unpassivated silicon (100) in the p(2×2) tilted-dimer structure, C atom (bonded to 2 H and 2 C; 3.0 Å above the adsorbate-free surface's top heavy atom) of intact adsorbed BuSH, coverage 0.85 per nm² by HSE06 ΔSCF on r²SCAN+rVV10 geometries (remark: not checked against measurements) → core-level C 1s binding-energy shift (relative to C bonded to 2 H and 2 C in gaseous BuSH, 1.52 and 1.53 Å from its heavy neighbours) -0.18 eV
glassy InGaZnO₄, In atom (bonded to 6 O; to 5 O without the defect; 3.36 Å from the defect) at an O vacancy (charge +2; the missing O was bonded to 1 In, 1 Ga and 1 Zn; nearest metals Zn at 2.0 Å, Ga at 2.3 Å, In at 2.5 Å, Ga at 3.1 Å and Ga at 3.3 Å) by HSE06 on r²SCAN geometries (remark: such values missed their lab check, which had only other elements; a learned potential made the glass) → ¹¹⁵In NQCC (C_Q) 133 MHz
α-cristobalite SiO2(101) with 4.9 single silanols per nm², reaction O-H* + SiH3(NiPr2) → O-SiH3* + HNiPr2 (first ligand exchange), 1.63 nm² cell by HSE06-D3(BJ)//r²SCAN+rVV10 (remark: r2SCAN+rVV10 missed its lab check on barriers) → activation energy from the adsorbed state 0.38 eV, energy of the transition state above the separated reactants -0.47 eV, Eb,rev referenced to the adsorbed products 0.75 eV, overall activation energy, largest rise from any state to a later one, with desorption included 0.44 eV
decomposition of adsorbed CHOH to adsorbed CH and adsorbed OH on the Ru(10-15) surface by RPBE//rev-vdW-DF2 → forward barrier Ea,fwd, referenced to the adsorbed reactant 0.84 eV